DFT results

tetragonal Fe2BaPAs (No. 107) (uniaxially strained by +1.5% along [100], zero transverse strain) was studied in WC, where its near-Fermi-level density of states (DOS, window half-width ≈ 0.2 eV) equals 0.583 states/eV per atom.
hexagonal Mg3AgGa2Al3 intermetallic (No. 189) was studied in r2SCAN, where its near-Fermi-level density of states (DOS, window half-width ≈ 0.2 eV) equals 0.328 states/eV per atom.
orthorhombic GaAlNAs (No. 26) was studied in PBEsol, where its ΔH_f equals -0.47 eV per atom.
Within r2SCAN, monoclinic TaTi2Mo3Al2 intermetallic (No. 5) is found to have a density ρ of 8.089 g/cm³, a mean nearest-neighbour (NN) spacing of 2.559 Å, a unit-cell parameter a of 7.058 Å, a b of 7.087 Å, a cell parameter along the c axis of 5.077 Å and an interaxial angle β in the conventional cell of 90.56 degrees.
monoclinic ordered MgGeAs0.5P1.5 (No. 5) was studied in PBEsol (remark: doubtful), where its total (electronic + ionic) dielectric constant equals 12.7.
Mg2SiGeN4 (Pc) was studied in r2SCAN, where its ε_∞ (isotropic average) equals 4.341 and its directionally averaged long-wavelength refractive index equals 2.083.
SrMg6Y (P4/mmm) was studied in PBEsol, where its bulk resistivity at room temperature equals 22.3 uOhm cm.
Na2RbRhCl6 (R3) was studied in PBEsol, where its C33 equals 21.55 GPa, its C44 equals 5.06 GPa, its Voigt-Reuss-Hill Poisson ratio ν_VRH equals 0.302, its longitudinal sound velocity v_l (polycrystalline) equals 2.870 km s⁻¹, its polycrystalline shear wave velocity equals 1.528 km s⁻¹ and its Debye temperature from elastic wave velocities equals 169.9 K.
Within r2SCAN, tetragonal zinc tin phosphide ZnSnP2 (No. 115) (under an applied pressure of 4 GPa) is found to have a change in cell volume of -4.726 %.
AgInSnTeSe3 (P1) was studied in PBEsol, where its V/N equals 28.8 A^3/atom.
Pb3SnTe4 (P4/mmm) was studied in PBEsol, where its C33 equals 128.6 GPa, its C44 equals 15.38 GPa, its Voigt-Reuss-Hill Poisson ratio ν_VRH equals 0.243, its longitudinal sound velocity v_l (polycrystalline) equals 3.242 km s⁻¹, its polycrystalline shear wave velocity equals 1.888 km s⁻¹ and its Debye temperature from elastic wave velocities equals 194.6 K.
monoclinic calcium lead oxide CaPbO3 (No. 12) was studied in MACE-MPA-0+D3(BJ) (machine-learned potential), where its ΔH_f equals -1.95 eV per atom.